Crystal	Case	Theory	Remark	Result
2H-AlN	vacancy–Li defect pair (Va_N–Li_Al), charge state -1	r²SCAN	the vacancy's electrons may be shared out unevenly	average Bader charge of 2 Al atoms 2.4 Å from the defect center (lower-valued of 2 types at that distance) 1.83 e; partial charge q from Bader analysis of one Al atom 2.4 Å away from the defect center, the higher in signed value of 2 types there 1.93 e; average partial charge from Bader analysis of 3 nitrogen atoms 2.5 Å away from the defect center -2.35 e; Q_N (Bader, single atom at r = 2.9 Å from the defect centre) -2.40 e; average partial charge from Bader analysis of 4 aluminum atoms 3.2 Å away from the defect center 2.40 e; average partial charge from Bader analysis of 2 nitrogen atoms 3.2 Å away from the defect center -2.40 e
Ir(111) slab with a p(2×2) array of O adatoms in threefold fcc positions (¼ monolayer)	Al atom (bonded to 3 N, and to O of the surface) of intact adsorbed Al(NMe2)3, θ = 0.98 nm⁻²	r²SCAN on r²SCAN+rVV10 geometries	-	ground-state q_Bader(Al) 2.43 e; Bader charge of Al with the core hole (hole charge included) 2.81 e; increase in the adsorbate's Bader electron population with the core hole (an overestimate of the charge transfer) 0.72
amorphous Al₂O₃ with 7.2 F atoms/nm²	surface Al atom (bonded to F and 4 O, and to F of the adsorbate; 1.9 Å below the adsorbate-free surface's top heavy atom) beside intact adsorbed hexafluorobutadiene, θ = 0.90 nm⁻²	r²SCAN on r²SCAN+rVV10 geometries	one small patch, and a learned potential made the glass; the surface is metastable, as it has a lower form	ground-state q_Bader(Al) 2.53 e; Bader charge of Al with the core hole (hole charge included) 3.00 e